DFT results

At the PBEsol level, FeHfLaKO6 [F-43m] shows a lattice parameter along the a axis of 7.791 Å, a mass per unit volume of 7.140 g/cm^3 and a nearest-neighbor distance averaged over all atoms of 2.058 Å.

According to PBE, AlTlH4 [I4/mcm] (+1.5% biaxial strain parallel to (001)) has a lattice parameter along the a axis of 4.980 Å, a unit-cell parameter c of 12.02 Å, a mass per unit volume of 5.246 g/cm^3, a nearest-neighbor distance averaged over all atoms of 1.920 Å, a shortest Al–neighbor distance in the first coordination shell of 1.717 Å and a maximum first-shell Al–neighbour separation r_max of 1.783 Å.

At the r2SCAN level, WGeO4 [Pnna] (+0.5% biaxial strain in the (010) plane) shows a lattice parameter along the a axis of 5.574 Å, a unit-cell parameter b of 11.39 Å, a unit-cell parameter c of 5.012 Å, a mass per unit volume of 6.689 g/cm^3, a nearest-neighbor distance averaged over all atoms of 1.864 Å and a shortest W–neighbor distance in the first coordination shell of 1.805 Å.

At the PBE level, tetragonal potassium hexabromostannate(IV) [P4/mnc] shows a lattice parameter along the a axis of 7.551 Å, a unit-cell parameter c of 11.21 Å, a mass per unit volume of 3.514 g/cm^3, a nearest-neighbor distance averaged over all atoms of 2.842 Å, a shortest K–neighbor distance in the first coordination shell of 3.503 Å and a maximum first-shell K–neighbour separation r_max of 3.778 Å. When K2SnBr6 (phase not stated) is measured, the density is 3.783 g/cm³.